We ran r²SCAN+rVV10 on the reaction Mo(CO)6 → Mo(CO)5* + CO* at a full inhibitor layer of thiophene (bound by thiophene → C4H3S* + ½ H2; 3.9 per nm²) on bare TiN(100) (1.78 nm² cell) (remark: not checked against measurements; from a constrained structure, not a true saddle; the inhibitors move aside, over an unknown barrier) and found that its ΔE_TS (vs. separated reactants) is 2.04 eV and its ΔE_TS = E_TS(with inhibitor) − E_TS(without inhibitor), best site on each surface is 3.12 eV.

When the reaction OH* + Si(OH)(OtBu)3 → C12H27O4Si* + H2O (Si(OH)(OtBu)3 = tris(tert-butoxy)(hydroxy)silane) at a full inhibitor layer of (dimethylamino)trimethylsilane (bound by SiMe3(NMe2) + H* → SiC3H9* + C2H7N; 0.7 per nm²) on methylated amorphous SiO2 (a model of SiOCH), with 2.8 Si-CH3 and 1.4 OH per nm² (1.45 nm² cell) is calculated with optB88-vdW//r²SCAN+rVV10 (remark: not checked against measurements; one patch of a glass that a learned potential made; the slab may have a lower form), the ΔE_TS (vs. separated reactants) is 0.57 eV, the activation energy from the adsorbed state is 1.85 eV, the ΔE_TS = E_TS(with inhibitor) − E_TS(without inhibitor), best site on each surface is 0.43 eV, the ΔE_rxn (separated reactants → adsorbed products) is 0.16 eV and the energy of the separated products relative to the separated reactants is -0.04 eV.

When the reaction O-H* + MoO2Cl2 → O-MoO2Cl* + HCl at a full inhibitor layer of (dimethylamino)trimethylsilane (bound by SiMe3(NMe2) + H* → SiC3H9* + C2H7N; 3.1 per nm²) on hydroxylated m-HfO2(-111) (2.3 terminal OH/nm², 2.3 bridging OH/nm²) (1.31 nm² periodic slab model) is calculated with optB88-vdW//r²SCAN+rVV10 (remark: not checked against measurements; from a constrained structure, not a true saddle; the products lie above the transition state), the ΔE_TS (vs. separated reactants) is 0.97 eV and the ΔE_TS = E_TS(with inhibitor) − E_TS(without inhibitor), best site on each surface is 2.65 eV.

When the reaction Al(iBu)3 → Al(iBu)2* + iBu* (Al(iBu)3 = triisobutylaluminium) at a full inhibitor layer of aniline (bound by aniline → C6H6N* + ½ H2; 1.9 per nm²) on clean Ru(0001) (1.57 nm² periodic slab model) is calculated with optB88-vdW//r²SCAN+rVV10 (remark: not checked against measurements; an unconfirmed saddle), the ΔE_TS (vs. separated reactants) is -0.46 eV and the activation energy from the adsorbed state is 1.53 eV.

We ran r²SCAN+rVV10 on the reaction [C4H11O3Si]H* + Hf(NMe2)4 → [C4H11O3Si]Hf(NMe2)3* + HNMe2 (Hf(NMe2)4 = tetrakis(dimethylamido)hafnium) at a full inhibitor layer of butyltrihydroxysilane (bound by Si(nBu)(OH)3 → SiC4H11O3* + ½ H2; 5.4 per nm²) on clean W(110) (1.48 nm² periodic slab model) (remark: not checked against measurements; from a constrained structure, not a true saddle) and found that its ΔE_TS (vs. separated reactants) is 3.28 eV and its activation energy from the adsorbed state is 3.85 eV.

When the reaction MoCl5 → MoCl4* + Cl* at a full inhibitor layer of aniline (bound by aniline → aniline*; 1.3 per nm²), less one molecule per cell, on clean Ir(111) (1.59 nm² periodic slab model) is calculated with optB88-vdW//r²SCAN+rVV10 (remark: not checked against measurements), the ΔE_TS (vs. separated reactants) is -3.28 eV, the activation energy from the adsorbed state is 0.33 eV, the ΔE_TS = E_TS(with inhibitor) − E_TS(without inhibitor), best site on each surface is -0.10 eV and the ΔE_rxn (separated reactants → adsorbed products) is -3.63 eV.

When the reaction Mo(CO)6 → Mo(CO)5* + CO* at a full inhibitor layer of 3-hexyne (bound by hexyne → C6H9* + ½ H2; 3.3 per nm²), less one molecule per cell, on clean Mo(110) (1.54 nm² periodic slab model) is calculated with r²SCAN+rVV10 (remark: not checked against measurements; from a constrained structure, not a true saddle; other bonds change too; the inhibitors move aside, over an unknown barrier; the top may be a constrained point on the way into the layer), the ΔE_TS (vs. separated reactants) is -0.55 eV and the ΔE_TS = E_TS(with inhibitor) − E_TS(without inhibitor), best site on each surface is 4.76 eV.

When the reaction [C4H9S]* + Ru(EtCp)2 → EtCp* + [C4H9S]Ru(EtCp) (Ru(EtCp)2 = bis(ethylcyclopentadienyl)ruthenium) at a full inhibitor layer of butanethiol (bound by BuSH → C4H9S* + ½ H2; 5.9 per nm²), less one molecule per cell, on clean Cu(100) (1.01 nm² periodic slab model) is calculated with rev-vdW-DF2//r²SCAN+rVV10 (remark: not checked against measurements; a higher saddle may lie on the way; an inhibitor lifts off the surface, over an unknown barrier; from a constrained structure, not a true saddle; includes a rearrangement of the surface; the reference layer relaxed to a lower form; the top may be a constrained point on the way into the layer), the ΔE_TS (vs. separated reactants) is 2.85 eV.

When the reaction F* + HfCl4 → Cl* + HfFCl3 at a full inhibitor layer of (dimethylamino)trimethylsilane (bound by SiMe3(NMe2) → SiMe3(NMe2)*; 0.9 per nm²) on amorphous Al2O3 with 7.2 × 10¹⁴ F atoms/cm² (1.11 nm² periodic slab model) is calculated with ωB97M-V//r²SCAN+rVV10 (remark: not checked against measurements; from a constrained structure, not a true saddle; one patch of a glass that a learned potential made; the slab has a lower form), the ΔE_TS (vs. separated reactants) is -0.92 eV, the activation energy from the adsorbed state is 0.61 eV and the ΔE_TS = E_TS(with inhibitor) − E_TS(without inhibitor), best site on each surface is -0.14 eV.

We ran HSE06-D3(BJ)//r²SCAN+rVV10 on the reaction Ru(EtCp)2 → C14H17Ru* + H* (by C-H scission; Ru(EtCp)2 = bis(ethylcyclopentadienyl)ruthenium) at a full inhibitor layer of (dimethylamino)trimethylsilane (bound by SiMe3(NMe2) + H* → SiC3H9* + C2H7N; 2.7 per nm²), less one molecule per cell, on amorphous MoO3 with an OH density of 4.1 nm⁻², as a model of native Mo oxide (1.46 nm² periodic slab model) (remark: not checked against measurements; a lower path may exist; a surface atom is drawn up, over an unknown barrier; from a constrained structure, not a true saddle; one patch of a glass that a learned potential made) and found that its ΔE_TS (vs. separated reactants) is -0.01 eV, its activation energy from the adsorbed state is 1.08 eV and its ΔE_TS = E_TS(with inhibitor) − E_TS(without inhibitor), best site on each surface is 0.00 eV.